Calculated properties

Q: What does r2SCAN give for CuAl$_3$As$_2$Se$_2$ (No. 115)?
A: The theoretical least direct gap is 1.40 eV.

Q: What does a learned potential, quasi-harmonic to first order, on a structure that the potential relaxed and DFT didn't give for TaWB2 (Amm2)?
A: The mean linear thermal expansion at 300 K by a learned potential is 5.4 10⁻⁶/K, the mean linear thermal expansion from 300 to 1000 K by a learned potential is 6.4 10⁻⁶/K, the mean Grüneisen parameter at 300 K by a learned potential is 1.77, the thermal pressure coefficient at 300 K by a learned potential is 5.14 MPa/K, the thermal expansion along a at 300 K by a learned potential is 4.6 10⁻⁶/K and the thermal expansion along b at 300 K by a learned potential is 6.7 10⁻⁶/K.

Q: What does r2SCAN give for a BaTe$_2$(112) slab (No. 140)?
A: The ionization potential is 4.01 eV.

Task: estimate the r2SCAN result for Pd4Se (P-421c).
Answer: top edge of the filled d states -0.87 eV

Task: estimate the r2SCAN result for Ti$_4$NiBi$_2$ (No. 140).
Answer: formation energy -0.34 eV/atom

Q: What does r2SCAN+U give for KV$_3$O$_7$ (No. 59)?
A: The magnetic moment is 0.00 μB/atom.

Task: estimate the r2SCAN result for a Ti$_3$Mo$_3$B$_4$(120) slab (No. 38).
Answer: surface energy 3.30 J/m2

Task: estimate the r2SCAN+rVV10 result for a Sb$_2$TeBr(0001) slab (No. 166).
Answer: surface energy 0.14 J/m2

Q: What does r2SCAN+rVV10 give for SiAs4Te7 (P-3m1)?
A: The magnetic moment is 0.00 μB/atom.

Q: What does r2SCAN give for SrMg$_3$H$_8$ (No. 221)?
A: The magnetic moment is 0.00 μB/atom.

Task: estimate the r2SCAN+rVV10 result for CuIn3Sb2Te2 (P-4m2).
Answer: formation energy -0.26 eV/atom

Task: estimate the r2SCAN result for TaCoNi$_2$ (No. 38).
Answer: shear modulus 110 GPa and Young's modulus 284 GPa